| Compound | Symmetry | System | Functional | Remark | Result |
|---|---|---|---|---|---|
| amorphous In-Zn oxide (In:Zn = 1:3) | - | O atom (bonded to 2 In and 2 Zn; 3.28 Å from the defect) at an O vacancy (charge 0; the missing O was bonded to 1 In and 3 Zn; nearest metals Zn at 1.8 Å, Zn at 1.8 Å, Zn at 1.8 Å, In at 2.2 Å and Zn at 3.1 Å) | r2SCAN | such values missed their lab check; a learned potential made the glass; includes a lasting rearrangement of the glass | quadrupole coupling C_Q of ¹⁷O 1.68 MHz; field-gradient asymmetry η 0.73 |
| AlN (aluminium nitride) | - | Ta replacing Al (Ta_Al), charge q = 0, 2S = 2, direction-averaged | PBEsol (partly with r²SCAN force constants) + T-matrix and Boltzmann transport | the same calculation in r2SCAN missed its lab check; leaves out scattering by the defect's spin or reorientation | lattice thermal conductivity at 300 K (1e17 defects/cm³) 309 W/(m K); lattice thermal conductivity at 300 K (1e18 defects/cm³) 287 W/(m K); lattice thermal conductivity at 300 K (1e19 defects/cm³) 215 W/(m K); lattice thermal conductivity at 300 K (1e20 defects/cm³) 94.7 W/(m K); lattice thermal conductivity at 300 K (1e21 defects/cm³) 24.6 W/(m K) |
| the reaction Ir(EtCp)(chd)* → Ir(chd)* + (EtCp)* on Ir(111) | - | chd: 1,3-cyclohexadiene | RPBE//rev-vdW-DF2 | DFT didn't follow the whole path; the saddle is mainly another motion than the bond's breaking | energy of the transition state relative to the gas-phase reactant 1.61 eV |
| TiSi2 (titanium disilicide) | Fddd, #70 | vacancy-mediated migration of In, Si-substitutional, in a pair with V_Si, axes chosen so that c > b > a, rich limits at Δμi = 0 or zero vacancy formation energy, whichever is reached first, without other compounds | PBEsol on r²SCAN geometries | the same calculation in r2SCAN missed its lab check; diffusion in real samples may be far faster | activation energy of diffusion with equilibrium vacancies (Ti-rich) 2.47 eV; activation energy of diffusion with equilibrium vacancies (Si-rich) 3.47 eV |
| F/a-SiO2 at 4.1 F atoms nm⁻² | - | C atom (in C4H8O; bonded to 2 H and 2 C; one of 2 alike) of reacted butanal (inserted into a surface Si-O bond), adsorption density 0.69 nm⁻² | PBEsol ΔSCF on r²SCAN+rVV10 geometries | its lab check passed, but had no case like this; one small patch, and a learned potential made the glass; the surface is metastable, as it has a lower form; other products may be lower | core-level C 1s binding energy (from the vacuum level of the adsorbate-free surface, calibrated to one measured line) 290.36 eV |
| gaseous GeMe(NH2) | - | name: amido(methyl)germanium | binary-encounter-Bethe (BEB) theory on Hartree-Fock orbitals with an ωB97M-V threshold | not checked against measurements | electron-impact ionization rate coefficient (Maxwellian electrons, kT = 2 eV) 5e-16 m³/s; electron-impact ionization rate coefficient (Maxwellian electrons, kT = 3 eV) 3.1e-15 m³/s; electron-impact ionization rate coefficient (Maxwellian electrons, kT = 5 eV) 1.7e-14 m³/s; electron-impact ionization rate coefficient (Maxwellian electrons, kT = 10 eV) 7.4e-14 m³/s |
| monoclinic hafnium(IV) oxide | P2_1/c, #14 | C replacing O complexed with an O monovacancy (C_O–V_O), charge -1, spin 1/2, on the O site with 4 Hf at a mean 2.20 Å and the O site with 3 Hf at a mean 2.08 Å, about C1 symmetry, nucleus: Hf with 6 O at 2.03 to 2.24 Å, with the most spin | DD-PBE0 on HSE06 geometries | - | net spin on the atom (in its Voronoi cell) 0.322 electrons |
| an isolated pair of neutral In and Ba atoms | - | lowest electronic state found, positive if the Ba end is positive | scalar-relativistic r²SCAN | - | dipole moment (1.4 Å apart) 6.92 D; dipole moment (1.5 Å apart) 7.23 D; dipole moment (1.6 Å apart) 7.37 D; dipole moment (1.8 Å apart) 7.43 D; dipole moment (2 Å apart) 7.46 D; dipole moment (2.2 Å apart) 7.60 D |
| the gas-phase dissociative ionization e⁻ + BH2(OSiMe3) → BH2 + OSiMe3⁺ (rearranged) + 2 e⁻ | - | - | PBE0-D3(BJ)//ωB97X-D3(BJ) | not checked against measurements | thermochemical threshold energy at 0 K 12.40 eV |
| LiNbO3-type lithium metatantalate | - | interstitial N (N_i) | r2SCAN | - | Bader charge of the N atom (defect charge +3) 0.51 e; Bader charge of the N atom (defect charge +2) 0.22 e; Bader charge of the N atom (defect charge 0) -0.53 e; Bader charge of the N atom (defect charge -1) -0.86 e; Bader charge of the N atom (defect charge -3) -1.64 e |
| interstitial carbon at an asymmetric 64° grain boundary in hexagonal close-packed ruthenium, boundary planes (8 -9 1 12)/(3 2 -5 -18) | - | 106 sites prescreened with a machine-learned potential, this one at rank 55 from the most stable, 0.8 solute atoms per square nanometre | r²SCAN + Landauer transport | this method missed its lab check on pure metals' clean boundaries | specific resistance added to the clean boundary's 0.020 fΩ m²; specific resistance 0.712 fΩ m²; mean electron reflection probability (incident from the (8 -9 1 12) grain) 54.2 %; mean electron reflection probability (incident from the (3 2 -5 -18) grain) 56.0 %; Landauer conductance per area 0.7748 ×10¹⁵ S/m² |
| amorphous Ta2O5 with 4.7 OH per nm² | - | reaction aniline → NHPh* + H* (by N-H scission), 1.27 nm² cell | r²SCAN+rVV10 | one patch of a glass that a learned potential made; the slab has a lower form | Bader charge of the reacting Ta atom at the transition state 3.00 e; Bader charge of the reacting O atom at the transition state -1.24 e; Bader charge of the reacting N atom at the transition state -1.30 e; Bader charge of the reacting H atom at the transition state 0.61 e |
| CHNH2* → NH2* + CH* on the N-terminated ε-TaN(10-11) surface | - | - | optB88-vdW//rev-vdW-DF2 | not checked against measurements | reaction energy (each species adsorbed separately) -1.60 eV |
| rutile TiO2 with 1 Zr for Ti in 8 formula units | - | (001) film at -2% biaxial strain, space group C2/m, the ideal rutile cell's axes a ≤ b | PBEsol | the same calculation in PBEsol on the r2SCAN+rVV10 structure missed its lab check | optical permittivity along a 6.98; optical permittivity along b 6.98; optical permittivity along c 8.09 |
| Ce-doped polar orthorhombic HfO2 (Pca2₁) with Ce on 6.25% of cation sites | - | (001) layer under equibiaxial strain of -1%, one Hf30Ce2O64 special quasi-random cell, domain-wall-free switching through Pbcm with oxygen displaced across the cation layers | r²SCAN+rVV10 | - | mean travel of the anions relative to the cations 0.706 Å; effective charge of an anion over its travel -2.02 e |
| F in place of one Ti atom 2.2 Å below the TiN(100) surface | - | F displaced from the lattice site after relaxation | RPBE on rescaled rev-vdW-DF2 geometries | the same calculation in rev-vdW-DF2 missed its lab check on pure metals; metastable, as a structure with a displaced host atom lies lower; reference state: run without spin, though it may be magnetic | segregation energy (from the like site 4.2 Å deep, negative if this site is favored) -0.72 eV |